Computed values

Calculations on ordered CdSn0.5Ge0.5P2 (I-4, no. 82) with r2SCAN yield a powder SHG coefficient of 110 pm/V, a max. d_SHG (all polarizations parallel) of 151 pm/V and a nonlinear optical Miller delta δ_M of 0.117 pm/V.
Calculations on Li2ZnGeO4 (Pmn21) with r2SCAN yield a powder SHG coefficient of 0.57 pm/V, a max. d_SHG (all polarizations parallel) of 1.37 pm/V and a nonlinear optical Miller delta δ_M of 0.061 pm/V.
Calculations on BaSi4O9 (P-6c2) with r2SCAN yield a powder SHG coefficient of 0.23 pm/V, a max. d_SHG (all polarizations parallel) of 0.34 pm/V and a nonlinear optical Miller delta δ_M of 0.043 pm/V.
Calculations on Zn2TeSe (P3m1) with r2SCAN yield a powder SHG coefficient of 21.2 pm/V, a max. d_SHG (all polarizations parallel) of 47.7 pm/V and a nonlinear optical Miller delta δ_M of 0.095 pm/V.
Calculations on Ag2HgSiS4 (I-42m, no. 121) with r2SCAN yield a powder SHG coefficient of 16.8 pm/V, a max. d_SHG (all polarizations parallel) of 23.0 pm/V and a nonlinear optical Miller delta δ_M of 0.082 pm/V.
With r2SCAN, we obtain for CdGa4P4S (R3m) a powder SHG coefficient of 34.7 pm/V, a max. d_SHG (all polarizations parallel) of 51.7 pm/V and a nonlinear optical Miller delta δ_M of 0.078 pm/V.
With r2SCAN, we obtain for ZrNb(PO4)3 (R3c, no. 161) a powder SHG coefficient of 1.44 pm/V, a max. d_SHG (all polarizations parallel) of 2.48 pm/V and a nonlinear optical Miller delta δ_M of 0.149 pm/V.
With r2SCAN, we obtain for BaCaCdSb2 (Cmc21) a powder SHG coefficient of 16.1 pm/V, a max. d_SHG (all polarizations parallel) of 26.9 pm/V and a nonlinear optical Miller delta δ_M of 0.018 pm/V.